Computed values

orthorhombic Sr₃Ga₂Si₂ (Immm)
functional: r2SCAN meta-GGA
E_form: -0.6 eV per atom

rhombohedral Li₄ThGe₂ (R-3m)
functional: r2SCAN meta-GGA
E_form: -0.5 eV per atom

chalcopyrite InAlAs2 (I-42d)
functional: r2SCAN+rVV10
E_form: -0.5 eV per atom

orthorhombic SbSF (Pnma)
functional: r2SCAN meta-GGA
E_form: -1.2 eV per atom

monoclinic Th₃Ru (C2/m)
functional: r2SCAN meta-GGA
E_form: -0.3 eV per atom

rhombohedral zinc dibromide (ZnBr₂) (R-3m)
functional: r2SCAN+D4
E_form: -1.0 eV per atom
observed: ZnBr2 (I41/acd): formation enthalpy -78.6 kcal/mol (298 K)

orthorhombic bismuth(III) selenide (Bi₂Se₃) (Pnnm)
functional: r2SCAN meta-GGA
E_form: -0.4 eV per atom
observed: Bi2Se3 (R-3m): formation enthalpy -33.45 kcal/mol (298 K, thermochemical measurement)

cubic cesium hexafluorohafnate (Cs₂HfF₆) (Fm-3m)
functional: PBE0
E_form: -3.6 eV per atom

orthorhombic SrZnAsP (Imm2)
functional: HSE06 hybrid DFT
E_form: -0.8 eV per atom

trigonal TaNbC (P3m1)
functional: r2SCAN meta-GGA
E_form: -0.6 eV per atom

rhombohedral NaAgNb₂O₆ (R3)
functional: r2SCAN meta-GGA
E_form: -2.4 eV per atom

orthorhombic Ta₂WCN₂ (Amm2)
functional: r2SCAN meta-GGA
E_form: -0.9 eV per atom